Calculated properties

Compound, Symmetry, Case, Functional, Remark, Result
adlayer of SiF on the Si-terminated (111) surface of C54 TiSi2, -, 1.36 nm² cell, rev-vdW-DF2, lies above a mixture of thinner and denser layers in rev-vdW-DF2, surface work function at 7.3 adsorbates/nm² 5.95 eV; average QTAIM (Bader) charge per adsorbate at 7.3 nm⁻² -0.19 e
clean GaP(001)-2×4 with mixed dimers, -, "reaction AsH3(g) → AsH2* + H* (dissociative adsorption; AsH2 goes to the Ga atom and H to the P atom) at the two atoms of one dimer (bare Ga and bare P), 2.36 nm² cell", transition-state theory on r2SCAN+rVV10, this method missed its lab check on barriers, "decadic logarithm of the rate per available site in 1/s, from the gas phase over the barrier, at 1 Torr and 400 °C 0.8; decadic logarithm of the rate per available site in 1/s, from the gas phase over the barrier, at 1 Torr and 550 °C 1.2; decadic logarithm of the rate per available site in 1/s, from the gas phase over the barrier, at 1 Torr and 700 °C 1.5; log10 k (s⁻¹) for barrier crossing from the adsorbed state, 400 °C 7.1; log10 k (s⁻¹) for barrier crossing from the adsorbed state, 550 °C 8.1; log10 k (s⁻¹) for barrier crossing from the adsorbed state, 700 °C 8.9"
wurtzite GaN with Lu on 33.3% of the cation sites, -, "(0001) film at -2% biaxial strain, one quasi-random Ga32Lu16N48 cell", DFT (r2SCAN), not checked against measurements, static dielectric tensor component ε11 = ε22 at constant strain (3 ∥ c) 10.18; static dielectric constant along c at fixed strain 11.98
bare W(110), -, "butyl(dimethylamino)dimethylsilane adsorbed, 1.13 nm² cell", r2SCAN+rVV10, crowded by its periodic images, nearest-neighbor distance from the molecule's N to surface W 2.41 Å; percentage elongation of the most stretched Si-N bond of the adsorbate 6 %; q_Bader of the adsorbed molecule -0.13 e
Mo, Im-3m, "free-standing (111) slab, 3 nm thick,, 33 atomic layers, 300 K, current along [10-1]", PBEsol + non-self-consistent spin-orbit coupling on rescaled r2SCAN geometries, not checked against measurements, ballistic conductance divided by width (Gb/W) 19.4 G₀/nm; ballistic Landauer conductance per cross-sectional area G/A 0.504 ×10¹⁵ S/m²; ballistic conductance per area normalized to the bulk value 0.412; (σ/τ)/(σ/τ)_bulk at equal constant τ 0.184
one added water molecule (whole or as two hydroxyls) in amorphous Ga-Zn oxide (Ga:Zn = 1:2), -, "at a site beside a void where it rests at charge 0 as two hydroxyls, with O bonded to Ga at 1.87 Å, Zn at 1.98 Å, and O bonded to Zn at 1.95 Å, Zn at 2.03 Å, Zn at 2.05 Å", hybrid DFT (HSE06), "a learned potential made the glass; not checked against measurements, and a related check on crystals missed; one site in one model; includes a lasting rearrangement of the glass", energy difference ΔE (two hydroxyls minus intact molecule) -0.71 eV
β-Ga2O3, C2/m, "substitutional niobium impurity at the gallium site, octahedral Ga site, charge +2, no free-carrier scattering, 1e20 defects/cm³", HSE06 (partly with r2SCAN force constants) + T-matrix and Boltzmann transport, the same calculation in r2SCAN missed its lab check on dopants that give free carriers, "avg. phonon-defect scattering rate (ΔM only, f = 1.5 THz) 0.052 ns⁻¹; avg. phonon-defect scattering rate (ΔM only, f = 2 THz) 0.21 ns⁻¹; avg. phonon-defect scattering rate (ΔM only, f = 3 THz) 1.6 ns⁻¹; avg. phonon-defect scattering rate (ΔM only, f = 4 THz) 9.7 ns⁻¹; avg. phonon-defect scattering rate (ΔM only, f = 6 THz) 6.3 ns⁻¹"
N-covered CoSi2(111) surface with Si termination (atomic N adlayer), -, 1.12 nm² cell, rev-vdW-DF2, not checked against measurements; the surface itself rearranges; lies above a mixture of thinner and denser layers in rev-vdW-DF2, "adlayer formation energy per adsorbate at 3.6/nm², with gas-phase N2 as the reference state 0.17 eV"
neutral Nb atom interacting with a neutral Mo atom in vacuum, -, "lowest electronic state found, head-on collision, by centre-of-mass energy", scalar-relativistic r2SCAN, not checked against measurements, closest-approach distance at 1 eV 1.636 Å; closest-approach distance at 3 eV 1.582 Å; closest-approach distance at 10 eV 1.475 Å; closest-approach distance at 30 eV 1.323 Å; closest-approach distance at 100 eV 1.111 Å; closest-approach distance at 300 eV 0.902 Å
gaseous GeH3(NHMe)⁺, -, "doublet, cation of: (methylamino)germane", ωB97X-D3(BJ), -, distance from central Ge to ligand H 1.520 Å; Ge–N distance 1.961 Å; θ_min(H–Ge–H) 115 °; max. bond angle H-Ge-H 117 °; smallest H–Ge–N valence angle 101 °; maximum H–Ge–N valence angle 102 °
gaseous Sc(SiH3)Cl2, -, name: dichloro(silyl)scandium, PBE0-D3(BJ)//ωB97X-D3(BJ), not checked against measurements, IE_v 9.12 eV; AIE (cation rearranges) 7.92 eV; EA_v 1.64 eV; EA_adiab 1.93 eV; VDE of the anion 2.18 eV
TS of the protolysis SiCl4(g) + HN(CH3)2(g) → SiCl3N(CH3)2(g) + HCl(g), -, singlet path, ωB97X-D3(BJ), -, imag. freq. (abs. value) 140 cm^-1; net Hirshfeld charge on the first reactant moiety -0.33 e
clean (11-20) surface of GaN, -, "reaction GaH(g) → GaH* (adsorption of a growth species), 1.14 nm² cell", r2SCAN+rVV10, charges from the smooth valence density, Bader charge of the adsorbed Ga atom 0.67 e; Bader charge of the adsorbed H atom -0.43 e
"methylated amorphous SiO2 (a model of SiOCH), with 2.8 Si-CH3 and 1.4 OH per nm²", -, "full inhibitor layer of HCOOH (bound by HCOOH + OH* → CHO2* + H2O), 1.45 nm² cell, 1.4 molecules per nm²", r2SCAN+rVV10, another form might fill its gaps; one patch of a glass that a learned potential made; the full layer is unfavourable at 200 °C and 100 Pa; the slab may have a lower form, energy of the highest occupied electronic state of the slab with respect to the vacuum level -7.33 eV; conduction band minimum of the slab relative to vacuum -1.69 eV
hydrogen interstitial close to the amorphous Al2O3/amorphous In3GaZn2O8 interface, -, "0.5 Å into the amorphous In3GaZn2O8 from interface 1, bonded to 1 O at charge +1, bonded to 1 In + 1 Zn at charge -1, Fermi level at the VBM of amorphous In3GaZn2O8, against H2 molecules", HISS, one site in one model; not checked against measurements, formation energy of the defect with charge q = 0 2.37 eV; formation energy of the defect with charge q = -1 4.30 eV
cross-layer V_S–P_S complex in freestanding single-layer 2H-MoS2, -, -, r2SCAN+rVV10, "a lower bound, as the guest's own compounds aren't counted; not checked against measurements", "E_f (q = 0), Mo-rich, μ_P from black P 2.05 eV; E_f (q = 0), S-rich, μ_P from black P 4.83 eV"